ωB97X-D3(BJ) run on the gas-phase ligand exchange GeH3Cl + BH3 → GeH4 + BH2Cl finished: reacting Ge-Cl bond length in reactant 1 = 2.15 Å, MBO of the reacting Ge–Cl bond in reactant 1 = 1.01, Hirshfeld partial charge on the Ge atom of the first reactant = 0.33 e, d(B–H) of the reacting bond in the second reactant = 1.20 Å, MBO of the reacting B–H bond in reactant 2 = 0.98, Hirshfeld charge at the B center of the second reactant = 0.18 e